Calculated properties

crystal	space group	system	functional	remark	result
Rh$_2$W	Immm	lattice parameters set to WCo$_2$ values	DFT (PBEsol)	-	average nearest-neighbor distance ⟨d$_{NN}$⟩ 2.544 angstrom; mean distance between the rhodium site and the 12 closest atoms 2.560 angstrom
Ru2Pt	P-62m	-	r²SCAN+rVV10	-	volume per atom 14 A^3/atom
Zr3TiPb2O4	Amm2	-	MACE-MPA-0 (machine-learned potential)	-	bulk modulus K 93 GPa
BaCa2P2	P-3m1	+3% uniaxial strain along [11-20], other dimensions held	DFT (PBEsol)	-	frequency of the lowest Γ-point optical mode (negative values denote imaginary frequencies) 74.70 cm-1; one-third of the trace of the high-frequency dielectric tensor 7.021; polarization-averaged long-wavelength refractive index 2.650
Na4HgP2	R-3m	-	GAM	-	calculated E$_g$ (direct) 1.147 eV
PdSi$_3$Sr	I4mm	-	r2SCAN meta-GGA	-	D(E) averaged from about 0.2 eV below to about 0.2 eV above E$_F$ 0.317 states/eV per atom; Voigt–Reuss–Hill shear modulus 46.58 GPa; Hill-averaged Young's modulus 119.8 GPa; elastic constant C$_{11}$ 138.6 GPa; elastic constant C$_{12}$ 64.17 GPa; elastic constant C$_{13}$ 71.27 GPa
Br$_6$CsIn$_2$Y	R3	-	HISS	-	bulk modulus K 12 GPa
Si$_2$TaZr	P2$_1$/m	-	DFT (PBEsol)	-	heat of formation -0.7 eV/atom
Au3N	Pm-3m	-	DFT-LDA	-	Hill-averaged Poisson ratio 0.406; longitudinal sound speed in the polycrystalline material 3.555 km/s; transverse sound velocity v$_t$ of the polycrystalline aggregate 1.412 km/s; Θ$_D$ (elastic) 178.6 K
FrHgLiSeTe	C222$_1$	-	r²SCAN+D3(BJ)	doubtful: it includes the strain energy of another functional's geometry	heat of formation -1.0 eV/atom
Ag$_7$Ir	Fm$\bar{3}$m	-	DFT (PBEsol)	without LO-TO splitting	highest Γ-point phonon frequency 195 cm-1
In$_2$SSn	I$\bar{4}$2d	-	DFT-LDA	-	heat of formation -0.2 eV/atom